Computed values

When trigonal Mg₂ZnO₃ in P-3m1, trigonal (ion: Zn, by: vacancy, directions: 1) is calculated with a search for hops corrected in HSE06 (with a learned potential, which alone relaxed some or all structures), the migration barrier for Zn by vacancies along the easiest path, by HSE06 is 1.08 eV.